gaseous FeI2(CO)2, name: dicarbonyldiiodoiron by ωB97M-V//ωB97X-D3(BJ) (remark: a ground state's spin is unsure) -> Fe 3d share of the orbital emptied by vertical ionization 89 %, C 2p share of the orbital emptied by vertical ionization 5 %, root-mean-square radius of the orbital emptied by vertical ionization 1.1 Å
gaseous FeBr(CO), name: bromo(carbonyl)iron by ωB97M-V//ωB97X-D3(BJ) -> Fe 3d share of the orbital emptied by vertical ionization 62 %, Br 4p share of the orbital emptied by vertical ionization 22 %, C 2p share of the orbital emptied by vertical ionization 8 %, O 2p share of the orbital emptied by vertical ionization 6 %, root-mean-square radius of the orbital emptied by vertical ionization 1.7 Å
gaseous Fe(CO)4(PH3), name: tetracarbonyl(phosphine)iron by ωB97M-V//ωB97X-D3(BJ) -> Fe 3d share of the orbital emptied by vertical ionization 58 %, C 2p share of the orbital emptied by vertical ionization 18 %, O 2p share of the orbital emptied by vertical ionization 14 %, root-mean-square radius of the orbital emptied by vertical ionization 1.6 Å
gaseous Fe(O2CH)2, name: bis(formato)iron by ωB97M-V//ωB97X-D3(BJ) -> Fe 3d share of the orbital emptied by vertical ionization 93 %, O 2p share of the orbital emptied by vertical ionization 4 %, root-mean-square radius of the orbital emptied by vertical ionization 0.9 Å
gaseous FeCpCl(CO), name: carbonylchloro(cyclopentadienyl)iron by ωB97M-V//ωB97X-D3(BJ) (remark: a ground state's spin is unsure) -> Fe 3d share of the orbital emptied by vertical ionization 80 %, Cl 3p share of the orbital emptied by vertical ionization 12 %, root-mean-square radius of the orbital emptied by vertical ionization 1.3 Å
gaseous Fe(CO)3(NMe3), name: tricarbonyl(trimethylamine)iron by ωB97M-V//ωB97X-D3(BJ) -> Fe 3d share of the orbital emptied by vertical ionization 54 %, C 2p share of the orbital emptied by vertical ionization 22 %, O 2p share of the orbital emptied by vertical ionization 16 %, root-mean-square radius of the orbital emptied by vertical ionization 1.7 Å
gaseous Fe(CO)4(CNMe), name: tetracarbonyl(methyl isocyanide)iron by ωB97M-V//ωB97X-D3(BJ) -> Fe 3d share of the orbital emptied by vertical ionization 59 %, C 2p share of the orbital emptied by vertical ionization 19 %, O 2p share of the orbital emptied by vertical ionization 13 %, root-mean-square radius of the orbital emptied by vertical ionization 1.6 Å
gaseous FeH(CO)4, name: tetracarbonylhydridoiron by ωB97M-V//ωB97X-D3(BJ) -> Fe 3d share of the orbital emptied by vertical ionization 58 %, C 2p share of the orbital emptied by vertical ionization 18 %, O 2p share of the orbital emptied by vertical ionization 9 %, C 2s share of the orbital emptied by vertical ionization 8 %, share of the orbital emptied by vertical ionization that lies outside the free atoms' occupied shells 5 %, root-mean-square radius of the orbital emptied by vertical ionization 1.4 Å